| Crystal | Symmetry | System | Method | Remark | Result |
|---|---|---|---|---|---|
| CuO | P42/mmc | Au substituting for Cu, 1 in 16 | r2SCAN+SOC | - | density of states within about 0.4 eV of the Fermi energy 0.556 states/eV per atom |
| 4H-NbSe2 | P-6m2 | Si substituting for Se (site 4 of 4), 12.5% Si | DFT-LDA | - | density of states within about 0.4 eV of the Fermi energy 0.599 states/eV per atom |
| AlFe2Ge | No. 221 | - | DFT (r2SCAN) | - | density of states within about 0.4 eV of the Fermi energy 0.868 states/eV per atom |
| NiCoMn6P8 | No. 8 | - | hybrid DFT (HSE06) | - | density of states within about 0.4 eV of the Fermi energy 0.236 states/eV per atom |
| Ga2AuSe4 | No. 111 | V_{Ga} (q = 0), 28-atom simulation cell | hybrid DFT (HSE06) | - | density of states within about 0.4 eV of the Fermi energy 0.346 states/eV per atom |
| Pt2NiGa | P4/mmm | Sn substituting for Ga, 1 in 8 | DFT (PBEsol) | - | density of states within about 0.4 eV of the Fermi energy 0.773 states/eV per atom; spin polarization near the Fermi level -16.12 %; maximum local spin moment 0.397 Bohr magnetons |
| Co3CeB2 | No. 191 | - | TASK | - | density of states within about 0.4 eV of the Fermi energy 0.619 states/eV per atom |
| Bi2Pd4AgY | No. 123 | - | DFT-LDA | - | density of states within about 0.4 eV of the Fermi energy 0.490 states/eV per atom |
| IrBa2O6 | No. 225 | Ba_{i} (q = 0), 72-atom simulation cell | DFT (r2SCAN) | - | density of states within about 0.4 eV of the Fermi energy 0.647 states/eV per atom |
| Al2Pd5 | No. 15 | - | hybrid DFT (HSE06) | - | density of states within about 0.4 eV of the Fermi energy 0.260 states/eV per atom |
| Mo2C | No. 58 | V_{Mo} (q = 0), 24-atom simulation cell | vdW-DF2 | doubtful: the average over energy may be far from the value at the Fermi level itself, and can even change the other way | density of states within about 0.4 eV of the Fermi energy 0.597 states/eV per atom |
| TiNb2HfO8 | No. 6 | - | HISS | - | density of states within about 0.4 eV of the Fermi energy 0.148 states/eV per atom |